## dissociative step AlCl → Al + Cl with all species adsorbed on Al/Ru-terminated RuAl(110)
r2SCAN+rVV10//rev-vdW-DF2 results
remark: the same calculation in rev-vdW-DF2 missed its lab check; the slab's lower magnetic state isn't used
activation barrier from the adsorbed reactant: 0.77 eV
energy of the transition state relative to the gas-phase reactant: -2.77 eV